DFT results

PBEsol predicts that Cu3AsTe4 (space group Pmn21, #31) (-1.5% biaxial strain in the (001) plane) has a DOS within ~0.4 eV of E_F of 0.432 states/eV per atom, a total energy per atom referenced to zero strain of 4.011 meV per atom and a mean in-plane stress σ_∥ (positive = tensile) of -1.581 GPa.
HSE06 predicts that Ga2Cu2ZrHf (space group P-6m2, #187) (+0.5% uniaxial strain along [0001]) has a DOS within ~0.4 eV of E_F of 0.511 states/eV per atom, a total energy per atom referenced to zero strain of -0.002 meV per atom and a uniaxial tensile stress (negative in compression) of 0.526 GPa.
BLYP gives CoIr5 (space group Amm2, #38) (spins parallel) a DOS within ~0.4 eV of E_F of 1.434 states/eV per atom, a degree of spin polarisation around E_F of 1.46 % and a largest on-site spin moment of 1.588 Bohr magnetons.
r2SCAN gives Ba3Ag3Cd2InGe6 (space group F222) (+3.38% shear strain between [010] and [100]) a DOS within ~0.4 eV of E_F of 0.248 states/eV per atom, a total energy per atom referenced to zero strain of 3.590 meV per atom and a shear stress component of 1.403 GPa.
r²SCAN+D3(BJ) gives TiSnZr2Te8 (space group C2/m, #12) (+1.5% biaxial strain in the (001) plane) a DOS within ~0.4 eV of E_F of 0.374 states/eV per atom, a total energy per atom referenced to zero strain of 2.586 meV per atom and a mean in-plane stress σ_∥ (positive = tensile) of 0.980 GPa.
rev-vdW-DF2 predicts that Hf3SnSe7Te (space group P3m1) (+1.6% biaxial strain in the (0001) plane) (remark: doubtful: the average over energy may be far from the value at the Fermi level itself, and can even change the other way) has a DOS within ~0.4 eV of E_F of 0.203 states/eV per atom.
HSE06 predicts that Ga3MoZr4 (space group I4/mcm, #140) (at 8 GPa) has a DOS within ~0.4 eV of E_F of 0.693 states/eV per atom.
r2SCAN predicts that Cu4U2As5 (space group I4/mmm, #139) has a DOS within ~0.4 eV of E_F of 0.580 states/eV per atom, a degree of spin polarisation around E_F of 55.59 % and a largest on-site spin moment of 2.180 Bohr magnetons.